Calculated properties

yttrium palladium zinc silicide (Y2Pd3ZnSi4) in No. 115, biaxially strained by -1% in the (001) plane by OFR2 → mean atomic volume 16.8 Å³/atom
thallium silver selenide (TlAgSe) in No. 129 by BEEF-vdW → lowest q = 0 optical phonon frequency ν_opt (minus sign if imaginary) 30.92 cm^-1
BaIO6Tl in No. 149 by HSE06 → calculated lowest direct band-gap energy E_dir 3.392 eV, Hill shear modulus 31.27 GPa, Hill Young's modulus EH 82.95 GPa, elastic stiffness c11 162.9 GPa, elastic stiffness c12 96.72 GPa, elastic stiffness c13 44.09 GPa
hexagonal diamond Si in P63/mmc, +2.25% shear strain between [0001] and [1-100] by PET-OMat-S (machine-learned potential) → energy relative to the unstrained structure 1.749 meV atom⁻¹, shear stress σs 1.218 GPa
iron gallium silicide (Fe6GaSi) in No. 166 by r²SCAN → calculated energy band gap 0.00 eV
WV2MoSe8 in Cm, -1.6% biaxial strain in the (100) plane by r²SCAN+D3(BJ) → mean atomic volume 19.6 Å³/atom
Ti-Cu-Cd compound TiCu4Cd in No. 216, using the ZrCu4Cd cell parameters by PBEsol → calculated energy band gap 0.00 eV
Ti-Ag-Al compound Ti2AgAl3 in No. 194 by PET-OMat-S (machine-learned potential) → lowest q = 0 optical phonon frequency ν_opt (minus sign if imaginary) 72.06 cm^-1
NbRu6Si5 in Cmmm by mBEEF → mean density of states in a window of roughly ±0.4 eV centred on EF 0.485 states/eV per atom
In5P4Sb in I-4m2, -1.5% uniaxial strain along [001] by PET-MAD-S 1.6 (machine-learned potential) → mean atomic volume 27.3 Å³/atom
sodium ferrate(V) in No. 139 by r²SCAN (remark: not the ground state; doubtful: the gap is so narrow that the bands may be crossed or inverted) → calculated energy band gap 0.14 eV
LaY2RhPd2Al3 in Amm2, +1.5% uniaxial strain along [001] by r²SCAN → longest La–X distance (X = first-shell neighbor) 3.386 Å